Computed values

a shorted capacitor of tetragonal (P4mm) KNbO3 (001) between V(001) electrodes, 17 cation planes thick, ending in KO, bcc V strained to fit the film, started as one domain, polarity named as it started
functional: r2SCAN+rVV10
remark: not checked against measurements; the electrode is strained by up to 5.8%; the film split into two opposed domains, so its polarization and field are only means
out-of-plane strain ε33 at the film's midplane (reference: bulk at the same in-plane lattice): -0.8 %